DFT results

Task: estimate the DD-PBE0 on HSE06 geometries result for La on Hf's site next to interstitial H in HfO2 (space group Pca21) (charge +1, spin 1/2, about C1 symmetry, nucleus: Hf with 7 O at 2.02 to 2.26 Å, 4.02 Å from the atom with the most spin) (remark: a lower, rearranged state exists; the electron may be partly the host's own; the isotropic part lacks core polarization).
Answer: isotropic ¹⁷⁷Hf hyperfine coupling a 14.4 MHz and axial ¹⁷⁷Hf hyperfine coupling b (A∥ = a + 2b) 4.91 MHz